4H-silicon carbide (space group #186), Si-site Ti complexed with a native C interstitial (Ti(Si)–C(i)), 4H polytype, charge +1, spin 1/2, on the quasi-cubic site of Si, about Cs symmetry, nucleus: Si with 4 C at 1.84 to 1.89 Å, 3.26 Å from the atom with the most spin, mean of 2 alike by DD-PBE0 on HSE06 geometries (remark: this charge is never the stable one) -> site spin magnetisation (Voronoi-cell integration) 0.004 electrons
wurtzite BeO (space group P63mc), C on Be's site, charge -2, C relaxed off the site, like an interstitial beside a vacancy by r2SCAN + T-matrix (remark: not checked against measurements; the defect's scattering is probably a little low; a charged defect's resonance can depend on the cell's size) -> f_res,min from the phonon scattering phase shifts, sharp or broad resonance 5.4 THz
otherwise H-terminated Si(110), those unreacted Ge-H bonds that were held in place (1 per cell) around the step SiH3* → SiH* + H2(g) (at two bonded surface atoms (Ge-SiH3 and Ge-H)), simulation cell of 1.3 nm² by finite-field PBEsol (remark: not checked against measurements; each bond is taken as a local mode) -> total infrared stretching intensity before the reaction step, polarised perpendicular to the surface 10 km/mol
porous organosilicate glass (SiCOH) with two methyl groups to three Si (modelled as Si27C18O45H54), reaction Si-O + H2S → Si-SH + H-O of one molecule with one Si-O bond, at one 1.63 Å bond picked for a low product, with the attacked Si bonded to 3 O and 1 C, and the leaving O to 2 Si at an angle of 151° to the bond, in the product by r2SCAN+rVV10 (remark: the glass is a bond-switching model) -> atoms-in-molecules (AIM) charge on the Si undergoing attack 3.02 e, net atomic charge of the leaving O from Bader analysis -1.49 e, atoms-in-molecules (AIM) net charge of the molecule's sulfur -0.70 e, net atomic charge of the transferred H from Bader analysis 0.65 e
a-HfSiO4, reaction Si-O + NH3 → Si-NH2 + H-O of one molecule with one Si-O bond, at one 1.59 Å bond of the attacked SiO4 unit, selected for low transition-state energy, the leaving O bridging 1 Si and 1 Hf at an angle of 117° by r2SCAN on r2SCAN+rVV10 geometries (remark: barely checked against measurements; a learned potential made the glass; other bonds change too; probably about 0.2 eV too low, to judge by coupled cluster on molecules; the search is unsure in glasses with a metal; the attacked bond doesn't fully break) -> TS energy (relative to the isolated molecule and bare glass) 0.21 eV
antipolar orthorhombic (Pbca) HfO2 doped with 12.5 cat.% La, charge-compensated by oxygen vacancies on 3.12% of the O sites, ε_xx = ε_yy = +2% referred to the polar phase's (111) plane, this phase's own lowest-energy orientation, one SQS realization, Hf28La4O62 by PBEsol (remark: not checked against measurements) -> min(a_pc, b_pc, c_pc) 5.107 Å, median of the three pseudocubic lattice parameters 5.178 Å, long-axis lattice parameter of the pseudocubic cell 5.293 Å
In-Zn-O in the amorphous phase (In:Zn at. ratio 1:5), Zn atom (bonded to 4 O at 1.91 to 2.06 Å), defect-free, melt-quenched sample 5 by r2SCAN with semicore states (remark: such values missed their lab check; a learned potential made the glass) -> ⁶⁷Zn quadrupole coupling constant (C_Q) 16.3 MHz
polar orthorhombic (Pca21) ZrO2 with Ga on 6.25% of the cation sites and compensating vacancies on 1.56% of the O sites, (001) film, -3% biaxial strain, Zr30Ga2O63 SQS cell, homogeneous polarization switching via the tetragonal phase by r2SCAN+rVV10 -> V‡ per cation site 32.38 Å3, calculated band gap (at the transition state) 4.1 eV
beta-gallia (space group #12), Ga-site Hf complexed with Ga-site Li (HfGa–LiGa), charge +1, spin 1, on the Ga site with 4 O at a mean 1.84 Å and the Ga site with 6 O at a mean 2.00 Å, about C1 symmetry, nucleus: Ga with 6 O at 1.92 to 2.09 Å, 2.02 Å from the atom with the most spin by r2SCAN on HSE06 geometries (remark: the isotropic part lacks core polarization; in a test radical the isotropic part was over 25% off the all-electron value) -> isotropic hf interaction constant a of ⁶⁹Ga -32.9 MHz, b(⁶⁹Ga) (axial hf term, A∥ = a + 2b) -0.41 MHz
substrate-free HfO2 film with a thickness of 8 cation layers, cut parallel to the (110) plane of the polar Pca21 crystal, polarization along c, NH substituted for O on both surfaces, 3 per surface per 36 Å² cell by r2SCAN+rVV10 (remark: not checked against measurements; sensitive to the arrangement of H) -> change in ionization potential relative to the bare film (from the bulk VBM, averaged over both surfaces) -0.03 eV
bare cubic TaN(100), distorted, intact adsorbed SiF4, coverage 0.65 per nm² by r2SCAN on r2SCAN+rVV10 geometries (remark: the thin slab distorts; the surface is metastable, as it has a lower form; partly dissociated, with a bond stretched by over 18%) -> work function after adsorption 4.06 eV
rutile germanium oxide, Ge-site Os (OsGe), charge +1, spin 3/2, about D2h symmetry, nucleus: Ge with 6 O at 1.85 to 1.90 Å, 3.47 Å from the atom with the most spin, mean of 4 alike by HSE06 (remark: the ground state is unsure; the isotropic part lacks core polarization) -> smallest-magnitude principal value of the ⁷³Ge hyperfine tensor -0.67 MHz, intermediate-magnitude principal value of the ⁷³Ge hyperfine tensor -0.68 MHz, principal ⁷³Ge HFCC of greatest magnitude -1.07 MHz
IrSi (space group Pnma), Ar trapped at a vacancy of Si, Ar next to 6 Ir and 2 Si by r²SCAN -> Ar LVM energy (lowest of 3 modes, fixed host) 24 meV, ħω_2 of Ar in the frozen host (ω_1 ≤ ω_2 ≤ ω_3) 27 meV, vibrational quantum hν of Ar in a rigid host (stiffest of three modes) 27 meV
the aqueous cleavage of the Ga-O bond of GaCl2(H2O)-OGa(OH)2(H2O) (a cluster model of Ga2O3) by water, 3 further explicit waters, in pure water, hydrolysis by LC-ωPBE-D3(BJ)/SMD//B3LYP-D4 (remark: this method missed its lab check; includes the metal's uptake of water; the metal may hold too few waters; forms with a further bridge, which can be much lower, were left out) -> free energy of the pre-reaction complex with respect to the isolated reactants at 25 °C -7.2 kJ mol⁻¹, G(TS) − ΣG(isolated reactants) for Ga–O bond cleavage at 25 °C 29.0 kJ mol⁻¹, Gibbs energy ΔG of the post-reactive complex relative to the reactants at infinite separation (25 °C) 0.3 kJ mol⁻¹
gallium(III) nitride (GaN), Ga-site B complexed with the Ga vacancy (BGa–VGa), charge-state-specific ground-state geometry by HSE06 (remark: not checked against measurements) -> shift of the defect formation energy on -1.5% hydrostatic volume change, q = -2, Fermi level pinned at the valence band maximum -184 meV, shift of the defect formation energy on +1.5% hydrostatic volume change, q = -2, Fermi level pinned at the valence band maximum 160 meV, E_form(ε_biax = -2%) − E_form(ε_biax = 0), (001) plane, q = -2, E_F = E_V -523 meV, E_form(ε_biax = +2%) − E_form(ε_biax = 0), (001) plane, q = -2, E_F = E_V 43 meV, strain-induced shift in formation energy for the lowest-energy defect orientation, uniaxial stress along [100], -1% strain, q = -2, E_F = E_VBM -175 meV, strain-induced shift in formation energy for the lowest-energy defect orientation, uniaxial stress along [100], +1% strain, q = -2, E_F = E_VBM -43 meV
short-circuited Pt(111)/Hf0.5Zr0.5O2(111)/Pt(111) capacitor with the film in the ferroelectric Pca2_1 phase, 6 cation planes thick, ordered alloy, fcc Pt strained to fit the film, abrupt single-domain model, polarization counted from cubic fluorite, with 1/2 O added and 1/2 H added for each outermost cation at its top interface, polarized toward the top interface, planes counted from the interface that the polarization points away from by r2SCAN+rVV10 (remark: not checked against measurements; an electrode reconstructed) -> out-of-plane polar offset Δz(cation–anion) at cation plane 1 0.14 Å, out-of-plane polar offset Δz(cation–anion) at cation plane 2 0.19 Å, out-of-plane polar offset Δz(cation–anion) at cation plane 3 0.19 Å, out-of-plane polar offset Δz(cation–anion) at cation plane 4 0.19 Å, out-of-plane polar offset Δz(cation–anion) at cation plane 5 0.19 Å, out-of-plane polar offset Δz(cation–anion) at cation plane 6 0.24 Å
GaEt3 adsorbed on bare AlN(10-10), molecular adsorption, coverage 1.08 nm⁻² by HSE06-D3//r2SCAN+rVV10 (remark: not checked against measurements; at best metastable, as a reacted form is lower in r2SCAN+rVV10) -> adsorption energy E_ads (negative = exothermic) -3.14 eV
h-BN (space group P63/mmc), Be on B's site next to C on B's site, at the measured lattice, charge -1, Cs symmetry, atom: the defect's C, with 3 N as neighbours by HSE06 -> Einstein frequency along the stiffest axis (all other atoms fixed) 1208 cm-1
tetragonal Ru2Al3 (space group #139), Os diffusing by the vacancy mechanism, substituting for Ru, as a complex with a vacant Ru site by r²SCAN (remark: not checked against measurements; an upper bound; activation energies built on it missed their lab check) -> migration energy in the (001) plane 3.32 eV, upper bound on the migration barrier for three-dimensional diffusion 7.31 eV, highest saddle-point energy for solute jumps, relative to the most stable solute–vacancy pair 3.12 eV
the first intermediate in the aqueous cleavage of the Si-O bond of Si(OH)2F-OSi(OH)3 (a cluster model of SiO2) by HF, 2 further explicit waters, etchant at 1 mol/L, associative path; at this point: adduct by B3LYP-D4/C-PCM -> length of the Si–O bond to the leaving group 1.669 Å
Ga-Zn-O in the amorphous phase (Ga:Zn at. ratio 1:2), O atom (neighbours Zn at 1.82 Å (which has 3 O), Zn at 1.93 Å (4 O), Zn at 1.95 Å (5 O); 3.61 Å from the defect) at an O vacancy (charge +2; the missing O was bonded to 2 Ga and 2 Zn; nearest metals Zn at 2.1 Å, Ga at 2.5 Å, Ga at 2.6 Å, Ga at 2.6 Å and Zn at 2.7 Å), smeared by 1 eV, energy axis anchored to the peak position measured for ZnO by r2SCAN with half a core hole (remark: not checked against measurements; a learned potential made the glass) -> absolute height of the 1st of 4 peaks in the oxygen K-edge absorption spectrum 0.95 Mb, oxygen K-edge photoabsorption cross section at peak 2 of 4 0.88 Mb, σ_abs at the 3rd of 4 O K-edge peaks 0.62 Mb, oxygen K-edge X-ray absorption cross section at peak 4 of 4 0.52 Mb
α-quartz SiO2(10-10) with 7.6 vicinal silanols per nm², C atom (bonded to 3 H and In; one of 3 alike) of intact adsorbed InMe3, surface concentration Γ = 0.76 nm⁻² by r2SCAN ΔSCF on r2SCAN+rVV10 geometries (remark: its lab check passed, but had no case like this) -> BE(C 1s) relative to E_vac of the surface prior to adsorption (single-line experimental calibration) 288.95 eV
bare W(100), one impact of a neutral 25 eV He atom, incident along the normal, on a line that passes 1.86 Å from W at the top and 1.91 Å from W at the top, slab at 0 K, depths below the host's highest atom, negative above it by r2SCAN molecular dynamics (remark: one trajectory, not a mean) -> kinetic energy carried by the projectile 12.3 fs into the trajectory 12.74 eV, kinetic energy carried by the projectile 14.8 fs into the trajectory 16.74 eV, kinetic energy carried by the projectile 38.7 fs into the trajectory 1.27 eV, kinetic energy carried by the projectile 49.2 fs into the trajectory 8.89 eV, kinetic energy carried by the projectile 91.6 fs into the trajectory 6.62 eV, kinetic energy carried by the projectile 149.1 fs into the trajectory 2.79 eV
formation of Rh(CH2CHCH2)(CO)* and CO* from Rh(CH2CHCH2)(CO)2* on the (211) facet of Rh already carrying 7.5 CO* per nm², A = 1.07 nm² by harmonic transition-state theory on RPBE//rev-vdW-DF2 (remark: the layer rearranges into a higher form than its reference, and a lower one may exist; may be too fast, as any rise to the separated fragments isn't counted; the reactant is unbound in this method, so this means little) -> log10 k_f(200 °C) in s⁻¹ 5.2, log10 k_f(300 °C) in s⁻¹ 6.6, log10 k_f(400 °C) in s⁻¹ 7.5
the reaction Ni(CH3N(CH2)CH2CH(CH3)O)* → Ni* + CH3N(CH2)CH2CH(CH3)O* on Ni(111) by r2SCAN+rVV10//rev-vdW-DF2 (remark: this method puts whole depositions too far uphill) -> reaction energy at infinite separation of the adsorbed species 0.25 eV
zinc-blende GaAs (space group F-43m), Si on As's site next to a vacancy of Ga, net spin 0 μB at charge -2 and 1 μB at charge -3 by DD-r2SCAN (remark: the pair isn't bound at some charges) -> (3-/2-) thermodynamic transition level above the valence band edge 1.09 eV, (3-/2-) thermodynamic transition level below the conduction band edge 0.25 eV
amorphous InGaZnO4 of low density (5.53 g/cm³), Zn atom (bonded to 5 O; 2.41 Å from the defect) at interstitial H (charge +1; as a hydroxyl; nearest metals Zn at 2.4 Å, Ga at 2.7 Å, Zn at 2.8 Å, Ga at 2.8 Å and Zn at 2.9 Å) by LAK on r2SCAN geometries (remark: such values missed their lab check; a learned potential made the glass) -> ⁶⁷Zn quadrupole coupling constant (C_Q) -25.6 MHz
gaseous La(iPrCp), name: (isopropylcyclopentadienyl)lanthanum by CCSD(T)//ωB97X-D3(BJ) (remark: not checked against measurements; spin-contaminated) -> first VDE of the corresponding monoanion 0.77 eV
gaseous GaMe(NMe2), name: (dimethylamido)(methyl)gallium by binary-encounter-Bethe (BEB) theory on G0W0 levels//ωB97X-D3(BJ) (remark: this method missed its lab check) -> total electron-impact ionization cross section at the peak 15.5 Å²
zinc-blende ZnSe (space group F-43m), In on Zn's site next to a vacancy of Se, charge -1 by r²SCAN -> q_Bader(Se) for one atom 4.2 Å from the defect center -0.80 e, average net Bader charge of 2 zinc atoms at a distance of 4.2 Å from the defect centre 0.79 e, average net Bader charge of 2 selenium atoms at a distance of 4.4 Å from the defect centre -0.81 e, q_Bader(Se) for one atom 4.8 Å from the defect center -0.81 e, q_Bader(Zn) for one atom 4.9 Å from the defect center 0.80 e
In_Hf defect near the interface between amorphous HfO2 and the amorphous InGa3Zn2O8 beneath it, site in the amorphous HfO2 film, 0.4 Å off interface 1, CN = 6 (O) by HSE06 (remark: one site in one model; a metastable level; involves a charge at which the stack's own anions bond to each other; not converged with the cell's size; this method missed its lab check) -> thermodynamic transition level ε(+1/0) relative to the valence band maximum of amorphous InGa3Zn2O8 2.27 eV, thermodynamic transition level (+1/0), energy below the conduction band minimum of amorphous InGa3Zn2O8 0.59 eV, thermodynamic transition level ε(+1/0) relative to the valence band maximum of amorphous HfO2 1.71 eV, thermodynamic transition level (+1/0), energy below the conduction band minimum of amorphous HfO2 3.85 eV
In/wurtzite ZnO(10-10) (single adatom, bare surface) by rev-vdW-DF2 (remark: the same calculation in r2SCAN+rVV10 missed its lab check on metal adatoms) -> adsorption energy referenced to the isolated gas-phase atom (negative if bound) -2.413 eV